DFT results

PBEsol gives HfTaReZn (space group No. 216) a volumetric mass density of 15.35 g/cc, a ⟨dNN⟩ of 2.780 Å, a unit-cell edge length a of 6.419 Å and an average distance from the Hf site to its 8 nearest neighbors of 2.780 Å.